Within r²SCAN-D4//ωB97X-D3(BJ), the gas-phase dissociative electron attachment e⁻ + SnH2(OMe)2 → SnH(OMe)2 + H⁻ (remark: not checked against measurements) is found to have a thermochemical threshold energy at 0 K of 2.21 eV.

the second transition state in the aqueous oxidation of the Si-Si bond of SiH(OH)2-SiH3 (a cluster model of silicon) by HO2⁻ (3 further explicit waters, etchant at 1 mol/L, multistep oxidation; at this point: Si-O forms, Si-Si breaks, O-O breaks and H transfer) was studied in B3LYP-D4/C-PCM, where its Si-Si distance (bond to the leaving group) equals 2.439 Å and its magnitude of the imaginary frequency equals 395 cm-1.

Within r²SCAN + T-matrix and Boltzmann transport, a Se dopant on a C site in 4H-carborundum (4H structure, h site of the C sublattice, 1 × 10^20 charge-neutral defects per cm³) (remark: this method missed its lab check) is found to have a mean phonon-defect scattering rate from the force-constant change alone (2 THz) of 0.12 ns⁻¹, a mean phonon-defect scattering rate from the force-constant change alone (3 THz) of 0.64 ns⁻¹, a mean phonon-defect scattering rate from the force-constant change alone (4 THz) of 2.3 ns⁻¹, a mean phonon-defect scattering rate from the force-constant change alone (6 THz) of 20 ns⁻¹, a mean phonon-defect scattering rate from the force-constant change alone (8 THz) of 110 ns⁻¹ and a mean phonon-defect scattering rate from the force-constant change alone (12 THz) of 91 ns⁻¹.

Within r²SCAN+rVV10//rev-vdW-DF2, the reaction Ir(cyclo[CCH2CH2CHCHCH2CH2CH])* → Ir* + cyclo[CCH2CH2CHCHCH2CH2CH]* on Si-terminated IrSi(011) (axes b < a < c) (remark: the same calculation in rev-vdW-DF2 missed its lab check; only an estimate, as no saddle converged) is found to have an activation barrier from the adsorbed reactant of 2.31 eV.

Within PBEsol on HSE06 geometries, a substitutional Au dopant in diamond cubic elemental silicon (charge +1, spin 1, about Cs symmetry, nucleus: Si with 4 Si at 2.35 to 2.36 Å, 5.91 Å from the atom with the most spin, mean of 3 alike) (remark: the ground state is unsure) is found to have a net spin on the atom (in its Voronoi cell) of 0.031 electrons.

Within rev-vdW-DF2, the dissociation of CH2C* into CH2* and C* on Mo/N-terminated β-Mo2N(001) (remark: this method missed its lab check) is found to have an activation barrier from the adsorbed reactant of 1.21 eV.

Iron replacing aluminum at the intrinsic stacking fault on the (111) plane in Al (aluminium) (space group Fm-3m) was studied in RPBE on r²SCAN geometries (remark: not checked against measurements; the reference site may not be converged), where its segregation energy (on the site nearest the fault plane, negative if bound) equals 0.093 eV and its segregation energy (on the lowest site near the fault, negative if bound) equals -0.066 eV.

Ga,F-codoped t-ZrO2 (P42/nmc) with 6.25% Ga on the cation sublattice and 3.12% F on the anion sublattice (zero external stress, random alloy modelled by one Zr30Ga2O62F2 SQS) was studied in DFT (PBEsol) (remark: the same calculation in r2SCAN+rVV10 missed its lab check), where its energy relative to the polar Pca21 phase equals 7.3 meV per formula unit.

Within r²SCAN+rVV10, the reaction Si-O + HF → Si-F + H-O of one molecule with one Si-O bond in Al2SiO5 in the amorphous state (for one representative 1.63 Å Si–O bond, attacked Si coordinated by 4 O, leaving O by 2 Si, Si–O–Si angle 170°) (remark: barely checked against measurements; a learned potential made the glass; other bonds change too; probably about 0.2 eV too low, to judge by coupled cluster on molecules; the search is unsure in glasses with a metal; the highest of 2 saddles) is found to have a transition-state energy (relative to the free gas and the empty glass) of 0.84 eV.

Within r2SCAN meta-GGA, a Ga atom (bonded to 4 O; 3.03 Å from the defect) at interstitial H (charge -1; as a hydroxyl; nearest metals In at 2.4 Å, In at 2.4 Å, In at 2.5 Å, In at 2.9 Å and Ga at 3.0 Å) in a-In–Ga–Zn–O with cation ratio In:Ga:Zn = 4:1:1 (remark: not checked against measurements; a learned potential made the glass; metals trap two of the electrons, and in HSE06 such forms are almost never as stable as charge +1; includes a lasting rearrangement of the glass; without the cell's charged background, about 0.2 eV higher per unit of positive charge; with the core hole its sign may differ) is found to have an initial-state Ga 1s binding-energy shift (relative to its element's mean in the defect-free film) of -0.14 eV and an initial-state Ga 1s binding-energy shift (relative to the same atom without the defect) of -0.17 eV.

wurtzite AlN alloyed with Ca and V at 16.7% and 8.33% of the cation sites, respectively (zero external stress, random alloy modelled by one Al36Ca8V4N48 SQS) was studied in r²SCAN+rVV10 (remark: the same calculation in HSE06 missed its lab check), where its calculated band gap (counting any defect levels) equals 0.8 eV.

Hf on In's site in bixbyite In2O3 (space group Ia-3) (charge +1, on the In site with 6 O at 2.13 to 2.23 Å, atom: O with 1 Hf at 2.08 Å and 3 In at 2.19 to 2.30 Å, 2.1 Å from the defect) was studied in r²SCAN ΔSCF (remark: such values missed their lab check), where its core-level O 1s binding-energy shift (relative to the perfect crystal) equals 0.62 eV, its initial-state part of the O 1s shift (relative to the perfect crystal) equals 0.52 eV and its final-state (screening) part of the O 1s shift (relative to the perfect crystal) equals 0.10 eV.

the 6-cation-layer unsupported (101) slab of anatase TiO2 (space group I41/amd) (clean surface, 2×1 supercell) was studied in r²SCAN+rVV10 (remark: not checked against measurements; the k-mesh can miss a band edge), where its electron affinity (from the bulk band edge, mean of both faces) equals 5.20 eV.

A Zn atom (bonded to 4 O; 3.86 Å from the defect) at an O vacancy (charge +2; the missing O was bonded to 3 In and 1 Ga; nearest metals In at 2.4 Å, In at 2.6 Å, Ga at 2.7 Å, In at 3.0 Å and Zn at 3.6 Å) in InGaZnO4 (amorphous, low density, 4.75 g/cm³) was studied in LAK on r²SCAN geometries (remark: such values missed their lab check; a learned potential made the glass; the structure isn't a minimum in HSE06; includes a lasting rearrangement of the glass), where its quadrupole coupling C_Q of ⁶⁷Zn equals -22.8 MHz.

As on the Ga site in CuAu-I ordered GaInAs2 (space group P-4m2) (In and Ga in alternate (001) planes (the real alloy is mostly random), charge +2, atom: In with 4 As at 2.61 to 2.68 Å, 4.2 Å from the defect) was studied in r2SCAN meta-GGA, where its Bader charge of In (ground state) equals 0.70 e and its change in the Bader charge of In (from the perfect crystal) equals -0.01 e.

Within r2SCAN meta-GGA, the (10-10) IDB* in InAs (indium(III) arsenide) (space group P63mc) is found to have an expansion normal to the fault of 0.094 Å.